Task: estimate the DD-PBE0 on HSE06 geometries result for the hafnium–oxygen complex (Hf_Zr–Oᵢ) in baddeleyite (zirconium(IV) oxide) (charge -1, spin 1/2, about C1 symmetry, nucleus: Zr with 8 O at 2.06 to 2.37 Å, 2.35 Å from the atom with the most spin) (remark: this charge is never the stable one; the isotropic part is numerically unsure by about 3 MHz; the isotropic part lacks core polarization).
Answer: ⁹¹Zr isotropic hyperfine coupling constant 4.26 MHz